DFT results

According to r2SCAN+rVV10 shifted to the HSE06 gap, LiPdCl4 (P-1) has a long-wavelength refractive index of 2.28, an electronic dielectric constant of 5.18, an index of refraction at 589 nm of 3.25, a birefringence Δn at long wavelengths of 0.227, a Δn at 589 nm of 1.891 and a threshold energy for direct absorption of 1 per micrometer of 1.96 eV.
According to r2SCAN+U shifted to the HSE06 gap, AlCoLi$_{2}$O$_{4}$ (C2/m) has a long-wavelength refractive index of 1.95, an electronic dielectric constant of 3.80, an index of refraction at 589 nm of 2.00, a birefringence Δn at long wavelengths of 0.134, a Δn at 589 nm of 0.152 and an Abbe number (ν$_{d}$) of 28.
According to r2SCAN shifted to the HSE06 gap, HfNa$_{3}$F$_{7}$ (Cm) has a long-wavelength refractive index of 1.41, an electronic dielectric constant of 1.98, an index of refraction at 589 nm of 1.41, a birefringence Δn at long wavelengths of 0.005, a Δn at 589 nm of 0.005 and an Abbe number (ν$_{d}$) of 93.
At the r2SCAN+rVV10 shifted to the HSE06 gap level, ZnTl$_{3}$Br$_{5}$ (I4/mcm) shows a long-wavelength refractive index of 2.18, an electronic dielectric constant of 4.77, an index of refraction at 589 nm of 2.28, a birefringence Δn at long wavelengths of 0.039, a Δn at 589 nm of 0.050 and an Abbe number (ν$_{d}$) of 16.
At the r2SCAN+U+rVV10 shifted to the HSE06 gap level, (NH$_{4}$)$_{2}$VOF$_{4}$·H$_{2}$O (P2$_{1}$/c) shows a long-wavelength refractive index of 1.51, an electronic dielectric constant of 2.28, an index of refraction at 589 nm of 1.52, a birefringence Δn at long wavelengths of 0.085, a Δn at 589 nm of 0.090 and an Abbe number (ν$_{d}$) of 61.
At the r2SCAN+rVV10 shifted to the HSE06 gap level, C12H16O4 (P-1) shows a long-wavelength refractive index of 1.67, an electronic dielectric constant of 2.78, an index of refraction at 589 nm of 1.70, a birefringence Δn at long wavelengths of 0.280, a Δn at 589 nm of 0.316 and an Abbe number (ν$_{d}$) of 33.
At the r2SCAN shifted to the HSE06 gap level, MgCd2TeO6 (P21/c) shows a long-wavelength refractive index of 1.95, an electronic dielectric constant of 3.80, an index of refraction at 589 nm of 1.99, a birefringence Δn at long wavelengths of 0.011, a Δn at 589 nm of 0.011 and an Abbe number (ν$_{d}$) of 35.
At the r2SCAN+rVV10 shifted to the HSE06 gap level, Bi₃AlS₆ (Cmc2₁) shows a long-wavelength refractive index of 3.19, an electronic dielectric constant of 10.2, an index of refraction at 589 nm of 3.73, a birefringence Δn at long wavelengths of 0.065, a Δn at 589 nm of 0.073 and a threshold energy for direct absorption of 1 per micrometer of 2.45 eV.
At the r2SCAN+rVV10 shifted to the HSE06 gap level, Rb$_{2}$SHI (P2$_{1}$/m) shows a long-wavelength refractive index of 1.70, an electronic dielectric constant of 2.87, an index of refraction at 589 nm of 1.73, a birefringence Δn at long wavelengths of 0.007, a Δn at 589 nm of 0.011 and an Abbe number (ν$_{d}$) of 28.
According to r2SCAN+rVV10 shifted to the HSE06 gap, InTlCs$_{2}$Cl$_{6}$ (Fm$\bar{3}$m) has a long-wavelength refractive index of 1.81, an electronic dielectric constant of 3.29, an index of refraction at 589 nm of 1.87, an Abbe number (ν$_{d}$) of 19, a threshold energy for direct absorption of 1 per micrometer of 3.96 eV and a calculated E$_{onset}$ − E$_{g}$ of 0.72 eV.
At the r2SCAN shifted to the HSE06 gap level, SmDy3S6 (P21/m) shows a long-wavelength refractive index of 2.50, an electronic dielectric constant of 6.27, an index of refraction at 589 nm of 2.68, a birefringence Δn at long wavelengths of 0.027, a Δn at 589 nm of 0.041 and a threshold energy for direct absorption of 1 per micrometer of 2.47 eV.
At the r2SCAN+rVV10 shifted to the HSE06 gap level, gallium(III) arsenide (GaAs) (P4$_{2}$/mnm) shows a long-wavelength refractive index of 3.16, an electronic dielectric constant of 9.98, an index of refraction at 589 nm of 3.56, a birefringence Δn at long wavelengths of 0.090, a Δn at 589 nm of 0.118 and a threshold energy for direct absorption of 1 per micrometer of 1.57 eV. When GaAs (F-43m) is measured, the refractive index is 3.6 (at 1-2 THz) and the electronic permittivity is 10.9 (used at 9-11 um).
At the r2SCAN shifted to the HSE06 gap + SOC level, BiSr$_{3}$P (P2$_{1}$/c) shows a long-wavelength refractive index of 3.07, an electronic dielectric constant of 9.40, an index of refraction at 589 nm of 3.29, a birefringence Δn at long wavelengths of 0.073, a Δn at 589 nm of 0.492 and a threshold energy for direct absorption of 1 per micrometer of 1.06 eV.
At the r2SCAN shifted to the HSE06 gap level, Y(CN2)F (Cmcm) shows a long-wavelength refractive index of 1.98, an electronic dielectric constant of 3.92, an index of refraction at 589 nm of 2.02, a birefringence Δn at long wavelengths of 0.474, a Δn at 589 nm of 0.523 and an Abbe number (ν$_{d}$) of 32.
At the r2SCAN shifted to the HSE06 gap level, Sm$_{2}$SiO$_{4}$Se (Pbcm) shows a long-wavelength refractive index of 2.18, an electronic dielectric constant of 4.73, an index of refraction at 589 nm of 2.26, a birefringence Δn at long wavelengths of 0.034, a Δn at 589 nm of 0.032 and an Abbe number (ν$_{d}$) of 20.
According to r2SCAN+rVV10 shifted to the HSE06 gap, zinc fluoroborate (Zn(BF$_{4}$)$_{2}$) (C2/m) has a long-wavelength refractive index of 1.38, an electronic dielectric constant of 1.90, an index of refraction at 589 nm of 1.38, a birefringence Δn at long wavelengths of 0.033, a Δn at 589 nm of 0.034 and an Abbe number (ν$_{d}$) of 140.
At the r2SCAN+rVV10 shifted to the HSE06 gap level, LiNaPo (P4/nmm) shows a long-wavelength refractive index of 2.43, an electronic dielectric constant of 5.89, an index of refraction at 589 nm of 2.75, a birefringence Δn at long wavelengths of 0.011, a Δn at 589 nm of 0.058 and a threshold energy for direct absorption of 1 per micrometer of 2.01 eV.
At the r2SCAN+U shifted to the HSE06 gap level, UCdNa$_{2}$Br$_{8}$ (P2/m) shows a long-wavelength refractive index of 1.82, an electronic dielectric constant of 3.30, an index of refraction at 589 nm of 1.86, a birefringence Δn at long wavelengths of 0.071, a Δn at 589 nm of 0.082 and an Abbe number (ν$_{d}$) of 24.
At the r2SCAN+rVV10 shifted to the HSE06 gap level, BaSrZnSe3 (Pnma) shows a long-wavelength refractive index of 2.36, an electronic dielectric constant of 5.55, an index of refraction at 589 nm of 2.49, a birefringence Δn at long wavelengths of 0.005, a Δn at 589 nm of 0.008 and an Abbe number (ν$_{d}$) of 13.
According to r2SCAN shifted to the HSE06 gap, niobium(V) oxide (Nb$_{2}$O$_{5}$) (P1) has a long-wavelength refractive index of 2.15, an electronic dielectric constant of 4.63, an index of refraction at 589 nm of 2.22, a birefringence Δn at long wavelengths of 0.022, a Δn at 589 nm of 0.031 and an Abbe number (ν$_{d}$) of 22. Experimentally, Nb2O5 (B, C2/c) has a refractive index of 2.64 (at 632.8 nm).
According to r2SCAN+rVV10 shifted to the HSE06 gap, KLaTeSe (R3m) has a long-wavelength refractive index of 2.36, an electronic dielectric constant of 5.56, an index of refraction at 589 nm of 2.57, a birefringence Δn at long wavelengths of 0.142, a Δn at 589 nm of 0.222 and a threshold energy for direct absorption of 1 per micrometer of 2.92 eV.
At the r2SCAN shifted to the HSE06 gap level, ScCu$_{2}$YO$_{2}$Se$_{2}$ (P4mm) shows a long-wavelength refractive index of 2.71, an electronic dielectric constant of 7.34, an index of refraction at 589 nm of 2.99, a birefringence Δn at long wavelengths of 0.070, a Δn at 589 nm of 0.161 and a threshold energy for direct absorption of 1 per micrometer of 2.34 eV.
According to r2SCAN+rVV10 shifted to the HSE06 gap, C$_{9}$H$_{11}$NO$_{4}$S (P2$_{1}$) has a long-wavelength refractive index of 1.70, an electronic dielectric constant of 2.87, an index of refraction at 589 nm of 1.73, a birefringence Δn at long wavelengths of 0.105, a Δn at 589 nm of 0.114 and an Abbe number (ν$_{d}$) of 31.
At the r2SCAN+U shifted to the HSE06 gap level, Cr$_{2}$NaCl$_{6}$ (C2/m) shows a long-wavelength refractive index of 2.68, an electronic dielectric constant of 7.19, an index of refraction at 589 nm of 1.88, a birefringence Δn at long wavelengths of 1.852, a Δn at 589 nm of 0.275 and a threshold energy for direct absorption of 1 per micrometer of 0.56 eV.
According to r2SCAN+rVV10 shifted to the HSE06 gap, C$_{12}$H$_{12}$CuN$_{2}$O$_{7}$S (P$\bar{1}$) has a long-wavelength refractive index of 1.75, an electronic dielectric constant of 3.06, an index of refraction at 589 nm of 1.79, a birefringence Δn at long wavelengths of 0.161, a Δn at 589 nm of 0.185 and an Abbe number (ν$_{d}$) of 26.
At the r2SCAN+U+rVV10 shifted to the HSE06 gap level, Mn$_{2}$CaBaCl$_{8}$ (P$\bar{3}$) shows a long-wavelength refractive index of 1.74, an electronic dielectric constant of 3.03, an index of refraction at 589 nm of 1.77, a birefringence Δn at long wavelengths of 0.003, a Δn at 589 nm of 0.002 and an Abbe number (ν$_{d}$) of 40.
At the r2SCAN+rVV10 shifted to the HSE06 gap level, P$_{2}$TeS$_{8}$ (C2/m) shows a long-wavelength refractive index of 2.81, an electronic dielectric constant of 7.87, an index of refraction at 589 nm of 3.75, a birefringence Δn at long wavelengths of 0.943, a Δn at 589 nm of 2.578 and a threshold energy for direct absorption of 1 per micrometer of 2.13 eV.
At the r2SCAN+rVV10 shifted to the HSE06 gap level, ZrIn$_{2}$BaCl$_{8}$ (P2/m) shows a long-wavelength refractive index of 1.98, an electronic dielectric constant of 3.92, an index of refraction at 589 nm of 2.11, a birefringence Δn at long wavelengths of 0.200, a Δn at 589 nm of 0.329 and an Abbe number (ν$_{d}$) of 7.3.
At the r2SCAN shifted to the HSE06 gap + SOC level, BiY$_{2}$H$_{3}$ (C2/m) shows a long-wavelength refractive index of 4.12, an electronic dielectric constant of 17.0, an index of refraction at 589 nm of 3.55, a birefringence Δn at long wavelengths of 0.454, a Δn at 589 nm of 1.010 and a threshold energy for direct absorption of 1 per micrometer of 0.46 eV.
At the r2SCAN shifted to the HSE06 gap level, CaGa2SiN4 (I-42m) shows a long-wavelength refractive index of 2.22, an electronic dielectric constant of 4.92, an index of refraction at 589 nm of 2.29, a birefringence Δn at long wavelengths of 0.045, a Δn at 589 nm of 0.039 and an Abbe number (ν$_{d}$) of 25.
According to r2SCAN+rVV10 shifted to the HSE06 gap, C$_{25}$H$_{34}$O$_{3}$ (P1) has a long-wavelength refractive index of 1.66, an electronic dielectric constant of 2.74, an index of refraction at 589 nm of 1.68, a birefringence Δn at long wavelengths of 0.090, a Δn at 589 nm of 0.100 and an Abbe number (ν$_{d}$) of 40.
At the r2SCAN shifted to the HSE06 gap level, AuSbOSe (P2$_{1}$) shows a long-wavelength refractive index of 2.54, an electronic dielectric constant of 6.47, an index of refraction at 589 nm of 2.79, a birefringence Δn at long wavelengths of 0.071, a Δn at 589 nm of 0.084 and a threshold energy for direct absorption of 1 per micrometer of 2.58 eV.